Co3Fe4V (R-3m, rhombohedral) was studied in r2SCAN, where its net moment equals 1.83 μB per atom.